Computed values

We ran B3LYP on K2NiF4-type Ca2SiO4 and found that its calculated E_gap is 6.52 eV.
We ran DFT-HSE06 on rubidium potassium sodium arsenide (RbKNaAs) [P63mc] (at the lattice parameters of RbKNaSb) and found that its photon energy at which the absorption coefficient reaches 10 μm⁻¹ is 1.746 eV, its reflectance at 589 nm is 36.49 %, its RI at 589 nm is 3.195, its Im(ñ) at 589 nm is 1.589, its RI at 193 nm is 0.836 and its Im(ñ) at 193 nm is 0.596.
We ran DFT-r2SCAN on Rb3TcH6 [Fm-3m] and found that its bulk modulus B is 24 GPa.
When HfW2C2 [R-3m] is calculated with RPA@r²SCAN (remark: doubtful: it includes the strain energy of another functional's geometry), the enthalpy of formation is -0.42 eV atom⁻¹.
We ran TASK on PtN2 [Pa-3] and found that its hole effective mass (harmonic mean over directions) is 0.252 m_0.
When manganese aluminum germanide (Mn6AlGe) [P-6m2] is calculated with DFT-r2SCAN (remark: not the ground state), the c13 is 8.06 GPa, the c33 is 178.0 GPa, the c44 is 72.57 GPa, the largest local spin magnetic moment μ_spin is 3.564 μ_B, the VRH Poisson's ratio is 0.070 and the polycrystalline longitudinal elastic wave velocity vl is 4.815 km s⁻¹.
Measurements on TeO2 (paratellurite, P43212) find a density of 6.018 g/cm³ (X-ray). We ran DFT-PBEsol on TeO2 [Fdd2] and found that its unit-cell parameter a is 7.669 Å, its b lattice parameter is 10.56 Å, its cell length c is 4.564 Å, its theoretical density is 5.736 g/cm³ and its mean nearest-neighbour (NN) spacing is 1.914 Å.
We ran DFT (LDA) on SiCl4 [I-43m] (under 1.5 GPa) and found that its photon energy at which the absorption coefficient reaches 10 μm⁻¹ is 6.033 eV, its reflectance at 589 nm is 7.850 %, its RI at 589 nm is 1.778, its Im(ñ) at 589 nm is 0.000, its RI at 193 nm is 2.376 and its Im(ñ) at 193 nm is 0.286.
In experiments on unstrained CdSe (phase not stated), the band gap is 1.67 eV (300 K, direct; zincblende and wurtzite not distinguished). We ran HSE06+D3 on cadmium selenide (CdSe) [R-3m] (at the lattice parameters of CdTe) and found that its calculated E_gap is 1.45 eV.
When ZrFeCo4 [F-43m] (-2.4% biaxial strain in the (001) plane) is calculated with DFT-PBEsol, the V/N is 11.9 A^3/atom.
When Ta7Ni intermetallic [Im-3m] is calculated with DFT-HSE06, the softest optical mode frequency at q = 0 (negative if unstable) is 59.03 cm-1.
We ran DFT-HSE06 on BaSCl [C2/m] (remark: doubtful: two programs disagree under PBEsol) and found that its hole effective mass (harmonic mean over directions) is 3.070 m_0.
We ran TPSS on hafnium zirconium vanadium nitride (Hf2ZrV3N6) [P-62m] and found that its enthalpy of formation is -1.20 eV atom⁻¹.
When YScCu2O4 [P-3m1] (-1.2% biaxial strain in the (0001) plane) is calculated with DFT-PBEsol, the total energy per atom referenced to zero strain is 2.842 meV per atom and the average in-plane normal stress (+ tensile, − compressive) is -2.521 GPa.
When Ta3VAu2 intermetallic [P1] is calculated with DFT (LDA), the density of states N(E) averaged over approximately EF ± 0.2 eV is 0.725 states/eV per atom.
We ran DFT-PBEsol on gold silver oxide (AuAgO2) [R-3m] (at the lattice parameters of ScAgO2) and found that its calculated E_gap is 0.00 eV.
We ran r²SCAN+D3(BJ)-ATM on barium bismuth oxide (Ba4BiO6) [R-3c] (-1.2% (10-10) biaxial strain) and found that its density of states N(E) averaged over approximately EF ± 0.4 eV is 0.235 states/eV per atom.
When AsGa3N4 [Pmm2] (at the lattice parameters of InGa3N4) is calculated with DFT-r2SCAN, the density of states N(E) averaged over approximately EF ± 0.2 eV is 0.105 states/eV per atom.
We ran DFT-PBEsol on sodium indium iodide (NaIn4I5) [R-3m] (remark: without LO-TO splitting) and found that its top zone-centre optical mode is 141 cm-1.
When Cr2GeN [P63/mmc] is calculated with DFT-r2SCAN, the magnetic moment per atom is 1.29 Bohr magnetons per atom.
We ran SevenNet-l3i5 (machine-learned potential) on MoCrPt6 [P4/mmm] and found that its c44 is 98.53 GPa, its VRH Poisson's ratio is 0.349, its polycrystalline longitudinal elastic wave velocity vl is 4.262 km s⁻¹, its shear sound speed (polycrystalline) is 2.050 km s⁻¹ and its Debye temperature from elastic wave velocities is 275.8 K.
We ran SevenNet-l3i5 (machine-learned potential) on NbRu3 intermetallic [I4/mmm] (-1.2% strain applied along the [001] axis) and found that its total energy per atom referenced to zero strain is 0.401 meV per atom and its uniaxial stress σ (positive in tension) is -0.681 GPa.
When ZrCrSi4C6 [Pmm2] (-3% strain along the [001] axis, no transverse cell relaxation) is calculated with SCAN, the density of states N(E) averaged over approximately EF ± 0.4 eV is 0.138 states/eV per atom, the spin polarisation near the Fermi level is 54.41 % and the largest local spin magnetic moment μ_spin is 2.042 μ_B.
We ran DFT-PBEsol on barium lanthanum niobium oxide (Ba2LaNbO6) [C2/m] and found that its Voigt–Reuss–Hill shear modulus is 42.92 GPa, its VRH-averaged elastic modulus E is 116.0 GPa, its VRH Poisson's ratio is 0.351, its polycrystalline longitudinal elastic wave velocity vl is 5.439 km s⁻¹ and its shear sound speed (polycrystalline) is 2.603 km s⁻¹.